First-principles data

Calculations on Ti2P3 (space group P6_3/mmc, hexagonal) with r²SCAN yield a formation energy per atom of -0.8 eV per atom.